First-principles data

Compound; Space group; Case; Theory; Remark; Result
molybdenum (Mo); #229; Ni_Mo-O_i pair, 108-site supercell, 1.95 Å apart, sharing no host neighbours, O beside 5 Mo; DFT (r2SCAN); -; nearest O–Mo separation 1.99 angstrom
hafnium(IV) oxide (HfO2); #29; complex formed by O-site F and Hf-site Si (F_O–Si_Hf), charge 0, spin 1/2, on the O site with 3 Hf at a mean 2.10 Å, about C1 symmetry, nucleus: F with 2 Hf at 2.07 to 2.17 Å, part of the defect, 2.63 Å from the atom with the most spin; hybrid DFT (HSE06); "this charge is never the stable one; the electron may be partly the host's own; in a test radical the isotropic part was over 25% off the all-electron value"; "principal value of A(¹⁹F) with the smallest magnitude 212 MHz; intermediate-magnitude principal value of the ¹⁹F hyperfine tensor 213 MHz; ¹⁹F principal hyperfine coupling constant (largest in magnitude) 300 MHz; core spin-polarization component of the ¹⁹F isotropic HFCC -14.4 MHz"
molybdenum monocarbide (MoC); #187; vacancy-mediated migration of Na, on Mo's site, paired with a vacancy of Mo; DFT (r2SCAN); "not checked against measurements; the host rearranges differently round the pair and the lone vacancy"; vacancy–solute binding energy, positive for attraction 1.06 eV
an O vacancy with added H near the interface of amorphous ZrO2 on amorphous Al2O3; -; 5.4 Å into the amorphous ZrO2 from interface 1; DFT (r2SCAN); "one site in one model; a lower structure may be missing; the passivant doesn't stay bonded at the defect; includes a wider rearrangement of the stack; not checked against measurements"; "energy released on binding a free H atom, with the Fermi level at the valence-band maximum of amorphous ZrO2 4.65 eV; detachment energy of hydrogen as a free atom when the Fermi level lies at midgap of amorphous ZrO2 2.65 eV"
bare Ta(110) surface; -; "C atom (in C14H17Ru; bonded to 2 C, and to 3 Ta of the surface) of reacted Ru(EtCp)2 (split into C14H17Ru (on Ta) and H (on Ta)), coverage 0.81 per nm²"; r2SCAN ΔSCF on r2SCAN+rVV10 geometries; "not checked against measurements; other products may be lower"; "core-level C 1s binding-energy shift (relative to C bonded to H, 2 C and Ru in gaseous Ru(EtCp)2, the higher in binding energy of 2 such, after adding the adsorbate-free surface's work function) -1.06 eV; initial-state part of the C 1s shift (relative to C bonded to H, 2 C and Ru in gaseous Ru(EtCp)2, the higher in binding energy of 2 such, after adding the adsorbate-free surface's work function) 1.83 eV; final-state (screening) part of the C 1s shift (relative to C bonded to H, 2 C and Ru in gaseous Ru(EtCp)2, the higher in binding energy of 2 such, after adding the adsorbate-free surface's work function) -2.89 eV"
Ta2O5 with an amorphous structure; -; reaction Ta-O + H2S → Ta-SH + H-O of one molecule with one Ta-O bond, at one 2.01 Å bond picked for a low transition state, with the attacked Ta bonded to 5 O, and the leaving O to 3 Ta at angles of 100° and 141° to the bond; rev-vdW-DF2 on r2SCAN+rVV10 geometries; "not checked against measurements; a learned potential made the glass; the search is unsure in glasses with a metal"; energy of the pre-reaction complex relative to the gas-phase molecule and the bare glass 0.03 eV
bare (100) face of TiN; -; "surface N atom (bonded to 5 Ti, and to Ta of the adsorbate; level with the adsorbate-free surface's top heavy atom) beside the adsorbed product of the step TaCl5 → TaCl4* + Cl*, coverage 0.86 per nm²"; r2SCAN on r2SCAN+rVV10 geometries; the product may have lower forms; "Bader atomic charge q(N) in the electronic ground state -1.82 e; final-state Bader charge of N, including the core-hole charge -1.53 e"
cubic diamond (carbon); -; Cl interstitial (Cl_i), charge +1; PBEsol (partly with r2SCAN force constants) + T-matrix; "not checked against measurements; from a small supercell, whose images affect the defect strongly"; f_res,min from the phonon scattering phase shifts, sharp or broad resonance 5.8 THz
bare CoSi2(111), ending in a Si-Co-Si trilayer; -; "C atom (bonded to 3 H and O; one of 4 alike) of intact adsorbed Ti(OMe)4, coverage 0.91 per nm²"; PBEsol ΔSCF on r2SCAN+rVV10 geometries; its lab check passed, but had no case like this; C 1s core-level binding energy (CLBE, Fermi-level reference, aligned to one measured peak) 286.49 eV
H2O2 adsorbed on Rh(111) precovered with 3.0 CH2CHCH2 per nm²; -; 1.01 nm² cell; r2SCAN+rVV10//rev-vdW-DF2; "the same calculation in rev-vdW-DF2 missed its lab check on clean surfaces; an adsorbed state may be short-lived; the slab's lower magnetic state isn't used"; coverage-induced change in adsorption energy from the clean surface (positive if weaker) 0.03 eV
amorphous In-Zn oxide (In:Zn = 1:5); -; "H atom (of a hydroxyl; nearest O at 0.982 and 2.87 Å; its O has Zn at 1.98 Å (which has 4 O), Zn at 2.01 Å (4 O), Zn at 2.07 Å (4 O); H at 1.53 Å) at two interstitial H from a split H2 (charge 0; as one H on metal and a hydroxyl; the metals nearest to either H are Zn at 1.7 Å, Zn at 1.7 Å, Zn at 2.3 Å, Zn at 2.4 Å and Zn at 2.6 Å)"; HSE06 on r2SCAN geometries; "such values missed their lab check, which had only other elements; a learned potential made the glass"; "C_Q (e²qQ/h) of ²H 0.250 MHz; quadrupolar asymmetry 0.06"
Si–H oxidation in SiH(SiH3)F–H (Si model cluster) by HO2⁻(aq); -; 3 further explicit waters, etchant at 1 mol/L, multistep oxidation; ωB97M-V/C-PCM//B3LYP-D4; this method missed its lab check; "ΔG(separated reactants → intermediate adduct) at 25 °C -42.2 kJ mol⁻¹; Gibbs free energy change from the separated reactants to the product complex at 25 °C -458.6 kJ mol⁻¹"
added K atom in a-Ga2O3; -; charge +1, mean over cells; DFT (r2SCAN); a learned potential made the glass; strain energy of the amorphous host at the migration saddle point 2.62 eV
a shorted capacitor of wurtzite Ga0.67Sc0.33N (0001) between Al-ended NiAl(001) electrodes; -; 8 cation planes thick, ordered alloy with zigzag chains of the rarer cation, CsCl-type NiAl strained to fit the film, abrupt single-domain model; r2SCAN+rVV10; the same calculation in HSE06 missed its lab check; "electron Schottky barrier height with polarization pointing away from the interface 0.86 eV; Φn (P pointing toward the interface) 1.91 eV; p-type SBH (polarization away from the interface) 2.64 eV; hole barrier height for polarization directed toward the interface 1.59 eV"
(101) surface of α-cristobalite SiO2 with 4.9 Q³ silanols/nm²; -; "band of the rock of CH3 bonded to N (mixed with the bend of NH bonded to C and Hf; the lower in wavenumber of 2 such; one mode per cell) at the reacting site after the step O-HfCl3* + MeNH2 → O-HfCl2(NHMe)* + HCl (earlier: HfCl4 binds at O-H and loses Cl as HCl), 1.6 nm² cell"; DFT-PBEsol; "not checked against measurements; another conformer than in r2SCAN+rVV10; the product may have lower forms"; surface-normal component of the infrared intensity per cell 30 km/mol
single Pb atom on free-standing ML 1H-WS2 with an in-plane S divacancy, both vacancies in the top face at adjacent sites; -; -; RPBE on r2SCAN+rVV10 geometries; the same calculation in r2SCAN+rVV10 missed its lab check; "Eb at the lowest-energy site, relative to the free atom (positive = bound) 2.05 eV; transition-state energy relative to the isolated atom, for passage through the sheet 4.93 eV; energy at the most stable site relative to an adatom on the pristine sheet -1.62 eV; ETS for penetration vs. adatom on the pristine sheet 5.37 eV"
Si(100)-(2×1) slab with one OH at the same end of every dimer in a row and one H at the opposite end; -; "Cl atom (bonded to Sn; Cl-Sn 2.34 Å) of intact adsorbed SnCl4, coverage 0.85 per nm²"; r2SCAN ΔSCF on r2SCAN+rVV10 geometries; "its lab check passed, but had no case like this; the surface is metastable, as it has a lower form; at best metastable, as a reacted form is lower; less sure, as electrons probably drifted into a level that the hole pulls down"; Cl 2p3/2 BE (vs. E_vac of the adsorbate-free surface, one-point calibration to experiment) 203.37 eV
single Co adatom on C-covered Pt(111) (θ_C = 0.25 ML); -; -; r2SCAN+rVV10; the added element's arrangement is assumed; "nearest-neighbor C distance at the saddle point of the minimum-barrier hop 2.01 angstrom; zTS − z_top(clean) for the lowest-barrier hop 0.99 angstrom; net Bader charge at the saddle point of the lowest-energy hopping path 0.76 e; absolute Hirshfeld spin moment of the adatom at the saddle point of the easiest hop 2.20 μ_B"
a-InGaZnO4 (6.9 OH/nm²); -; band of the torsion of OH bonded to Ga (one mode per cell) at the reacting site after the step O-H* + O-AlMe2* → (O)2AlMe* + CH4 (earlier: AlMe3 monomer binds at O-H and loses Me as CH4), 1.2 nm² cell; r2SCAN+rVV10; "such values missed their lab check in r2SCAN+rVV10; one small patch, and a learned potential made the glass; noisy force constants; the product may have lower forms"; "harmonic wavenumber 543 cm-1; harmonic wavenumber ν̃ of the deuterated analogue (D instead of H) 394 cm-1"
Al3Os2; #139; isolated 2.12 nm thick (001) slab, 15 atomic layers, both faces Al-terminated and cut 1.26 Å above the next Os layer; RPBE on rescaled r2SCAN geometries; this method missed its lab check on elements' work functions; Φ 3.17 eV
amorphous In-Zn oxide (In:Zn = 1:1); -; "In atom (bonded to 5 O and 1 H; to 6 O without the defect; 1.90 Å from the defect) at an O vacancy with one H 2.0 Å away (charge -1; as H on metal; the missing O was bonded to 3 In and 1 Zn; the metals nearest to the vacant site are Zn at 1.5 Å, In at 2.0 Å, In at 2.3 Å, In at 2.8 Å and In at 3.0 Å)"; LAK on r2SCAN geometries; "such values missed their lab check, which had only other elements; a learned potential made the glass; it may ionize in a larger cell; metals trap two of the electrons, and in HSE06 such forms are almost never as stable as charge +1"; ¹¹⁵In NQCC (C_Q) -221 MHz
cubic yttrium sesquioxide; #206; Y-site Cu (Cu_Y), charge +1, spin 1/2, on the Y site with 6 O at a mean 2.28 Å, about C1 symmetry, nucleus: Y with 6 O at 2.21 to 2.37 Å, 2.37 Å from the atom with the most spin; DD-PBE0 on HSE06 geometries; "hardly checked against measurements for such a metal; the isotropic part lacks core polarization"; "⁸⁹Y isotropic hyperfine coupling constant 5.03 MHz; A_dip(⁸⁹Y) (A∥ = A_iso + 2A_dip) 0.21 MHz"
2H-WTe2 (monolayer, free-standing), defect: OH_Te; -; -; hybrid DFT (HSE06); "the same atoms are lower as another defect; the spin is unsure; such sites, shapes and spins missed their lab check"; overall spin moment when the charge is -1 2 μ_B
the reaction PH2* → PH* + H* on Mo/Si-terminated tetragonal MoSi2(110); -; -; RPBE//rev-vdW-DF2; not checked against measurements; reaction energy with each species adsorbed separately -0.19 eV